Computed values

With HSE06, we obtain for perovskite KNiF3 (Pm-3m) an elastic constant C33 of 152 GPa, an elastic constant C44 of 38.1 GPa and an elastic constant C66 of 38.1 GPa.
Calculations on Ca4LaO(BO3)3 (Cm) with PBE0 yield an elastic constant C33 of 160 GPa, an elastic constant C44 of 34.4 GPa and an elastic constant C66 of 45.0 GPa.